compound, space group, case, theory, remark, migration barrier for diffusion within the (001) plane (without zero-point energy) [eV], migration barrier for diffusion within the (001) plane (with zero-point energy from r2SCAN) [eV]
titanium trialuminide, "I4/mmm, #139", interstitial Cl (Clᵢ) diffusion, PBEsol on rescaled r2SCAN geometries, not checked against measurements, 0.42, 0.39